Crystal & Symmetry & Case & Functional & Solution energy of As [eV] & Enthalpy of dissolution per As atom at saturation [eV] & Change in supercell volume due to one As atom [Å3] & Excess of the dissolution enthalpy at saturation over its element-referenced value [eV] \\
\hline
CoNi3Si4 & R3 & dilute As solute & r2SCAN meta-GGA & 1.46 & 1.63 & 5.3 & 0.17 \\